Computed values

crystal, symmetry, system, functional, remark, result
4-atom Ru cluster on the bare RuAl(110) surface, -, most stable isomer not lying flat on the surface, PBEsol, -, shortest Ru-Ru distance within the cluster 2.27 Å; shortest distance to a surface Ru atom 2.38 Å; net Bader charge on the cluster -1.27 e; net Hirshfeld spin moment on the cluster 0.0 μB; adhesion energy against the free cluster frozen in this shape (positive if bound) 11.62 eV
Ge (germanium), "Fd-3m, no. 227", "under uniaxial strain perpendicular to (100), in-plane lattice parameters fixed", r2SCAN, -, true tensile stress (at 36% tensile strain) 18.0 GPa; true tensile stress (at 39% tensile strain) 17.7 GPa
the aqueous equilibrium [MoO4]²⁻ + C2H4O3 ⇌ [MoO3(C2H2O3)]²⁻ + H2O, -, "ligand, in any protonation state: glycolate", r2SCAN-D4/SMD//B3LYP-D4 with 12 explicit outer waters, "not checked against measurements, and ωB97M-V/SMD's mean absolute error on binding constants is 1.8 log units", log10 of the equilibrium constant at 25 °C 2.0
"Cu2O(100) with 5.6 bridging OH per nm² (a model of copper's native oxide), carrying the product of O-H* + RuO4 → O-RuO3(OH)*", -, "reaction RuO3(OH)* + H2 → RuHO3* + H2O, surface cell area 1.43 nm²", r2SCAN+rVV10, not checked against measurements; a higher saddle may lie on the way; a lower path may exist; a spin crossing wasn't calculated; its electronic state is in doubt; the precursor's own reaction is doubtful, activation barrier (from the adsorbed state) 1.28 eV; transition-state energy (relative to the separated reactants) 1.18 eV
"In-Ga-Zn oxide (amorphous, 5:1:6 metal atomic ratio)", -, "O atom (bonded to 2 In and 2 Zn at 2.02 to 2.36 Å), quenched sample no. 4, free of defects", r2SCAN with semicore states, "such values missed their lab check; a learned potential made the glass; the sign means little, as η is near 1", quadrupole coupling C_Q of ¹⁷O 2.48 MHz
clean Ru(0001) surface, -, "reaction PhPO3H2 → C6H6O3P* + H* (by C-H scission; PhPO3H2 = phenylphosphonic acid), surface cell area 1.01 nm²", RPBE//r2SCAN+rVV10, not checked against measurements, reaction energy (from the separated reactants to the adsorbed products) -0.54 eV
isolated Be⁰–Ne⁰ atom pair, -, "lowest-energy state found, μ > 0 for Ne(δ+) polarity", scalar-relativistic r2SCAN, -, dipole moment (0.05 Å apart) 0.12 D; dipole moment (0.07 Å apart) -0.93 D; dipole moment (0.1 Å apart) -1.72 D; dipole moment (0.125 Å apart) -2.35 D; dipole moment (0.15 Å apart) -2.88 D; dipole moment (0.2 Å apart) -0.78 D
vapor-phase SiCl2 insertion into a bond of GeH4 producing GeH3SiHCl2, -, -, CCSD(T)//ωB97X-D3(BJ), -, reaction enthalpy at 298 K -150.7 kJ/mol
Co(0001) with an adatom, -, "reaction Co* + Htfac(g) → Co(tfac)* + 0.5 H2(g) (tfac = trifluoroacetylacetonate) at the added Co atom (originally bonded to 3 Co), 1.31 nm² cell", RPBE//r2SCAN+rVV10, not checked against measurements, reaction energy of the ligand's uptake 0.87 eV
amorphous SiO2 bearing 4.1 OH groups per square nanometer, -, "C atom (in C7H18NSi, which has no bond to the surface; bonded to 3 H and Si; one of 3 alike) of reacted trimethyl(pyrrolidino)silane (turned into C7H18NSi (with H from the slab, with no bond to the surface)), coverage 0.69 × 10¹⁴ cm⁻²", HSE06 ΔSCF on r2SCAN+rVV10 geometries, "its lab check passed, but had no case like this; one small patch, and a learned potential made the glass; the surface is metastable, as it has a lower form; other products may be lower", "core-level C 1s binding energy (from the vacuum level of the adsorbate-free surface, calibrated to one measured line) 290.47 eV"
oxygen vacancy occupied by one hydrogen atom in low-density amorphous InGaZnO4 (ρ = 4.75 g/cm³), -, -, DD-PBE0, a learned potential made the glass; not checked against measurements, "standard deviation over sites of the lowest single-hop barrier (charge +1, from H on metal to a hydroxyl) 0.39 eV; standard deviation over sites of the lowest single-hop barrier (charge +1, H moves among the metals) 0.67 eV"
clean GaN(0001)-(2×2) surface with Ga adatoms, -, "reaction InCH3(g) → InCH3* (adsorption of a growth species), 1.05 nm² supercell", HSE06-D3(BJ)//r2SCAN+rVV10, not checked against measurements, adsorption energy (negative if bound) -2.68 eV
clean Pt(111) surface, -, "reaction MoF6 → MoF5* + F*, surface cell area 1.07 nm²", optB88-vdW//r2SCAN+rVV10, r2SCAN+rVV10 missed its lab check on barriers; a higher saddle may lie on the way; its electronic state is in doubt, transition-state energy (relative to the separated reactants) 0.51 eV
antipolar orthorhombic (Pbca) ZrO2 co-doped with 3.12 cat.% Lu and 3.12 cat.% Nb, -, "zero external stress, random alloy modelled by one Zr30LuNbO64 SQS", PBEsol, not checked against measurements, energy relative to the polar Pca21 phase -11.4 meV per formula unit
gaseous AlHMe, -, name: hydrido(methyl)aluminium, binary-encounter-Bethe (BEB) theory on Hartree-Fock orbitals with an ωB97M-V threshold, not checked against measurements, peak total electron-impact ionization cross section 7.25 Å²; electron energy at the peak of the ionization cross section 57 eV
Pd3Si, "Pnma, no. 62", "relaxed using the r2SCAN functional, c the shortest axis and b the longest", LAK + Boltzmann transport with a constant relaxation time, the same calculation in r2SCAN missed its lab check on Hall coefficients for a constant mean free path, ordinary weak-field Hall coefficient at 295 K (negative if electron-like) (field along a) 12.7 ×10⁻¹⁰ m³/C; ordinary weak-field Hall coefficient at 295 K (negative if electron-like) (field along b) -10.2 ×10⁻¹⁰ m³/C; ordinary weak-field Hall coefficient at 295 K (negative if electron-like) (field along c) 9.22 ×10⁻¹⁰ m³/C; ordinary weak-field Hall coefficient at 295 K (negative if electron-like) (averaged over directions) 3.92 ×10⁻¹⁰ m³/C
Zr6CoAs2, "P-62m, no. 189", DFT-r2SCAN optimised crystal structure, PBEsol, -, mean Fermi velocity 3.01 ×10⁵ m/s
polar orthorhombic (Pca21) HfO2 with Si on 6.25% of the cation sites, -, "(001) film, +1% biaxial strain, Hf30Si2O64 SQS cell, single domain, axis 1 = long axis, axis 3 ∥ P (fluorite reference)", PBEsol, not checked against measurements; the polar phase is strongly distorted, elastic constant C11 239 GPa; elastic constant C22 362 GPa; elastic constant C33 367 GPa; elastic constant C23 132 GPa; elastic constant C13 80 GPa; elastic constant C12 97 GPa
"hydroxylated monoclinic ZrO2(-111), with 4.5 bridging OH per nm²", -, "surface Zr atom (bonded to 6 O, and to Cl of the adsorbate; 1.2 Å below the adsorbate-free surface's top heavy atom) beside reacted SiH2Cl2 (split into SiH2 (on O) and 2 × Cl (on Zr)), coverage 0.75 per nm²", HSE06 ΔSCF on r2SCAN+rVV10 geometries, "its lab check passed, but had no case like this; its calibration, in a metal, may not carry over; other products may be lower; less sure for a transition metal in a compound", "core-level Zr 3d5/2 binding energy (from the vacuum level of the adsorbate-free surface, calibrated to one measured line) 186.32 eV"
"In-Ga-Zn oxide (amorphous, 2:1:2 metal atomic ratio)", -, "Zn atom (with a share of the trapped electrons; neighbours O at 2.01, 2.14 and 2.16 Å; nearest metal In at 2.66 Å; 2.72 Å from the defect) at interstitial H (charge -1; as a hydroxyl; nearest metals Zn at 2.5 Å, In at 2.6 Å, Ga at 2.6 Å, Zn at 2.6 Å and Zn at 2.7 Å)", r2SCAN, "such values missed their lab check; a learned potential made the glass; it may ionize in a larger cell; metals trap two of the electrons, and in HSE06 such forms are almost never as stable as charge +1", quadrupole coupling C_Q of ⁶⁷Zn -11.4 MHz; field-gradient asymmetry η 0.56
surface reaction BCl2_ads → BCl_ads + Cl_ads on single-crystal Mo(111), -, -, r2SCAN+rVV10//rev-vdW-DF2, not checked against measurements, reaction energy (each species adsorbed separately) -1.56 eV
Ga2O3 in the amorphous state, -, "reaction Ga-O + H2O → Ga-OH + H-O of one molecule with one Ga-O bond, for cleavage of one 1.93 Å bond selected for a low transition-state energy, where the attacked Ga has 4 O neighbors and the departing O has 3 Ga neighbors, with angles of 93° and 137° to the bond at that O", r2SCAN on r2SCAN+rVV10 geometries, the same calculation in r2SCAN+rVV10 missed its lab check on reaction energies; a learned potential made the glass; other bonds change too; the search is unsure in glasses with a metal; the molecule falls apart with no barrier, "reaction energy (from the free gas and the empty glass, negative if favourable) -0.76 eV"
gaseous HfCl(OMe)3⁺, -, "doublet, cation of: chlorotrimethoxohafnium", ωB97X-D3(BJ), -, zero-point energy 3.362 eV
6-atom Ir nanocluster on adsorbate-free beta-Si3N4(0001), -, "lowest-energy structure found, unreacted with the surface", r2SCAN+rVV10, "this method missed its lab check; the surface is metastable, as it has a lower form", binding energy per atom against isolated adatoms (positive if bound) 0.26 eV; energy to detach one atom as an isolated adatom 0.71 eV; energy per atom relative to the bulk metal 1.31 eV; binding energy per atom against free atoms (positive if bound) 6.27 eV; energy to split into adsorbed clusters of 4 and 2 atoms -0.24 eV; energy to split into adsorbed clusters of 3 and 3 atoms -1.27 eV
adsorbate-free (-111) face of monoclinic-phase HfO2, -, "band of the C-H stretch of CH3 bonded to N (mixed with the symmetric C-H stretch of CH3 bonded to Si; the 2nd highest in wavenumber of 3 such; one mode per cell) at the reacting site after the step SiMe3(NMe2) → SiMe3* + NMe2*, 1.3 nm² surface cell", PBEsol, such values missed their lab check in r2SCAN+rVV10; the product may have lower forms, harmonic wavenumber 2938 cm-1
"In-Ga-Zn oxide (amorphous, 1:3:2 metal atomic ratio)", -, "O atom (bonded to 1 In, 2 Ga and 1 Zn at 1.88 to 2.28 Å), quenched sample no. 3, free of defects", LAK on r2SCAN geometries, such values missed their lab check; a learned potential made the glass, quadrupole coupling C_Q of ¹⁷O 1.80 MHz
amorphous In-Zn mixed oxide with a molar In-to-Zn ratio of 1:3, -, "O atom (bonded to 1 In and 3 Zn; 3.78 Å from the defect) at interstitial H (charge -1; as a hydroxyl; nearest metals Zn at 2.0 Å, Zn at 2.2 Å, Zn at 2.6 Å, In at 2.6 Å and Zn at 2.7 Å)", LAK on r2SCAN geometries, "such values missed their lab check; a learned potential made the glass; it may ionize in a larger cell; metals trap two of the electrons, and in HSE06 such forms are almost never as stable as charge +1", quadrupole coupling C_Q of ¹⁷O 2.40 MHz
gas-phase dissociation HfCp(NH2) → Hf(NH2) + Cp, -, -, PBE0-D3(BJ)//ωB97X-D3(BJ), not checked against measurements, bond dissociation energy at 0 K 4.31 eV
gas-phase ion-pair formation e⁻ + Zr(MeCp)Me(OMe) → Zr(MeCp)(OMe)⁺ + CH3⁻ + e⁻, -, -, ωB97M-V//ωB97X-D3(BJ), not checked against measurements, thermochemical threshold energy at 0 K 8.51 eV
NO adsorbed on the W (110) facet, -, -, r2SCAN+rVV10//rev-vdW-DF2, "the same calculation in rev-vdW-DF2 missed its lab check; some starts fell apart, so it may be short-lived", "adsorption energy (negative if bound) -3.95 eV; formation energy (against NH3(g), H2O(g) and H2(g)) 0.51 eV"
"4H-SiC(0001), with one H on each top Si atom", -, "etch step (*C)SiH3 + H(g) → *C• + SiH4(g) (H• breaking the last Si-C back bond, from the Si side; once the site has reacted with 2 H2), 0.98 nm² cell", r2SCAN+rVV10, on the hexagonally stacked one of this polytype's two terraces; other bonds change too, zero-point correction to the activation barrier (from the adsorbed state) 0.02 eV; zero-point correction to the transition-state energy (relative to the separated reactants) 0.03 eV
an N dangling bond (backed by two Si) near the interface of SiO2 on Si3N4, -, 4.4 Å into the amorphous Si3N4 from interface 1, TASK, one site in one model; one charge is only metastable; the glass itself may hold the carrier; the same calculation in HSE06 missed its lab check, transition level above valence band of amorphous Si3N4 (+1/0) -0.31 eV